Calculated properties

r²SCAN run on transgranular (lattice) diffusion of As in fcc Rh (remark: this method missed its lab check) finished: migration barrier of the pair of substitutional As and a vacancy on Rh sites = 1.32 eV